Calculated properties

With r2SCAN molecular dynamics, we obtain for the recoil ejection of Mo from the surface of H-modified Mo(110) (1.2 H nm⁻² added to the bare surface) (outward kick perpendicular to the surface on the Mo atom (10 Mo-Mo plus 1 Mo-H surface bonds, 1.11 Å below the top atom), 0.84 nm² supercell at 0 K, one trajectory after 7.981 eV recoil) a Mo rise (t = 137.19 fs) of 3.53 Å, a Mo rise (t = 174.59 fs) of 4.01 Å and a Mo rise (t = 220.79 fs) of 4.52 Å.